{"compound": "the reaction Al(C2H5)2Cl* → Al(C2H5)Cl* + C2H5* on Al/Cu-terminated θ-CuAl2(101)", "method": "r²SCAN+rVV10//rev-vdW-DF2", "remark": "the same calculation in rev-vdW-DF2 missed its lab check; the saddle is mainly another motion than the bond's breaking", "activation barrier relative to the adsorbed reactant [eV]": 0.49, "energy of the activated complex relative to the reactant in the gas phase [eV]": -1.19}
{"compound": "amorphous ternary oxide containing indium and zinc in a mole ratio of 1 to 2", "system": "O atom (bonded to 1 In and 3 Zn; 3.39 Å from the defect) at an O vacancy with one H 3.9 Å away (charge -1; as H on metal; the missing O was bonded to 1 In and 3 Zn; the metals nearest to the vacant site are In at 1.7 Å, Zn at 1.8 Å, In at 2.4 Å, In at 2.5 Å and Zn at 3.2 Å)", "method": "r2SCAN meta-GGA", "remark": "not checked against measurements; a learned potential made the glass; it may ionize in a larger cell; metals trap two of the electrons, and in HSE06 such forms are almost never as stable as charge +1; includes a lasting rearrangement of the glass; without the cell's charged background, about 0.2 eV higher per unit of positive charge; with the core hole its sign may differ", "initial-state O 1s core-level binding energy shift relative to the O average in the defect-free film [eV]": -0.27, "change in the atom's initial-state O 1s binding energy on introducing the defect [eV]": 0.05}
{"compound": "short-circuited W(110)/Hf0.5Zr0.5O2(001)/W(110) capacitor with a polar Pca2_1 film", "system": "8 cation planes thick, ordered alloy, bcc W strained to fit the film, abrupt single-domain model, polarization counted from cubic fluorite, with Hf in place of all the outermost cations at its top interface, polarized away from the top interface", "method": "LDA on r²SCAN+rVV10 geometries", "remark": "not checked against measurements", "out-of-plane electric field in the film (negative when opposite to the polarization) [MV/cm]": 3.0}
{"compound": "CdTe (F-43m) with In on 3.12% of the Cd sites (4.5×10²⁰ cm⁻³)", "system": "periodic array of neutral dopants, at the undoped r2SCAN+rVV10 lattice, no spin-orbit coupling", "method": "TASK on r²SCAN geometries", "remark": "not checked against measurements; its carriers are neither clearly free nor bound", "spin magnetic moment per dopant atom [μB]": 0.97, "local magnetic moment of In [μB]": 0.17, "local magnetic moment on the neighbors of In [μB]": 0.38}
{"compound": "non-crystalline In–Ga–Zn oxide with [In]:[Ga]:[Zn] = 3:1:1", "system": "O atom (bonded to 3 In at 2.03 to 2.13 Å), no defects, quench #8", "method": "r²SCAN with semicore states", "remark": "such values missed their lab check; a learned potential made the glass", "C_Q(¹⁷O) [MHz]": 5.84}
{"compound": "fluorinated monoclinic HfO2(-111) at a coverage of 18.3 F nm⁻²", "system": "recoil ejection of F from the surface, single trajectory, 8.179 eV given to the F on top of the slab (1 F-Hf bond to the surface), directed 25° off the outward normal along a random unobstructed azimuth, 1.31 nm² lateral cell, 0 K", "method": "r²SCAN molecular dynamics", "rise in potential energy 7.25 fs into the simulation [eV]": 2.06, "rise in potential energy 14.62 fs into the simulation [eV]": 3.83, "rise in potential energy 23.4 fs into the simulation [eV]": 5.01, "rise in potential energy 35.52 fs into the simulation [eV]": 5.83, "rise in potential energy 47.24 fs into the simulation [eV]": 6.16}
{"compound": "surface reaction TaF5* + H* ⟶ TaF4* + HF* over Al-terminated Al3Ta(110) with 17.2 nm⁻² of preadsorbed H", "system": "cell cross-section 1.4 nm^2", "method": "harmonic transition-state theory on rev-vdW-DF2", "remark": "this method missed its lab check on clean surfaces' barriers; the surface itself rearranges; the barrier may be too high, as the path starts above the reactants' lowest state; the layer rearranges into a higher form than its reference, and a lower one may exist; the search may have missed a lower arrangement of the layer; may include a further rebuilding of the surface; only an estimate, as no saddle converged; may be too fast, as any rise to the separated fragments isn't counted", "log10 of the forward rate constant in s⁻¹ at 200 °C, per site at unit coverages": -31.4, "log10 of the forward rate constant in s⁻¹ at 300 °C, per site at unit coverages": -23.9, "log10 of the forward rate constant in s⁻¹ at 400 °C, per site at unit coverages": -18.6}
{"compound": "Pt_Ni defect at a site 5.2 Å under the (100) surface of ferromagnetically ordered Ni", "method": "RPBE on rescaled rev-vdW-DF2 geometries", "remark": "the same calculation in rev-vdW-DF2 missed its lab check on pure metals", "substitution energy ΔE_sub (Pt source: solid Pt, Ni sink: bulk ferromagnetic Ni) [eV]": -0.22}